formula  symmetry  theory  result
h-YFeO3  P6_3cm  r2SCAN+U shifted to the HSE06 gap  n_⊥c (λ = 589 nm) 2.13; index of refraction along c at a wavelength of 589 nm 2.16
ScSb3Te6  R-3m  r2SCAN+rVV10 shifted to the HSE06 gap  n_⊥c (λ = 589 nm) 5.61; index of refraction along c at a wavelength of 589 nm 5.71
K3LaU2Te6  C2/m  r2SCAN+rVV10 shifted to the HSE06 gap  refractive index at 589 nm in a direction 39° from the b axis 2.39; refractive index at 589 nm at 41° to the c axis 2.42; refractive index at 589 nm at 51° to the c axis 2.44
KMnAs2O7  P-1  r2SCAN+U shifted to the HSE06 gap  refractive index at 589 nm at 23° to the c axis 1.73; real part of the refractive index at 589 nm with the electric field 39° off the a axis 1.82; refractive index at 589 nm in a direction 27° from the b axis 1.85